Compound, Symmetry, Theory, Result
Ni4Sn, Imma, DFT-r2SCAN, distance between nearest nickel atoms 2.34 Å; Ni–Sn nearest-neighbor distance 2.57 Å
LaNi3Cu2, P6/mmm, DFT-r2SCAN, cell volume per atom 14 Å³ per atom
NbNi9Cu2, P4/mmm, DFT-r2SCAN, elastic shear modulus 88.4 GPa; Young modulus 233 GPa; Poisson's ratio (μ) 0.32; density 9.28 g cm⁻³; hydrostatic bulk modulus 212 GPa; universal anisotropy factor A_U 1.1
Ba7Ca2, P-62m, DFT-r2SCAN, Ba-5d N(E_F) per eV per Ba atom 0.79; Ca-3d N(E_F) per eV per Ca atom 0.49
La3Sb2Te, Immm, r2SCAN+rVV10, Re(ε) at 633 nm 10; imaginary permittivity ε″ at 633 nm 7.3
Sr3Ag4Sn4, Immm, DFT-r2SCAN, spectral reflectance R(λ) at 450 nm 44 %; spectral reflectance R(λ) at 550 nm 48 %; spectral reflectance R(λ) at 633 nm 58 %; spectral reflectance R(λ) at 650 nm 57 %
NaMg4As3, R-3m, DFT-HSE06, calculated bandgap energy 1.6 eV
CaZn9In2, R-3m, DFT-r2SCAN, mean Bader charge on calcium atoms 1.35 e; mean Bader charge on zinc atoms -0.17 e; mean Bader charge on indium atoms 0.07 e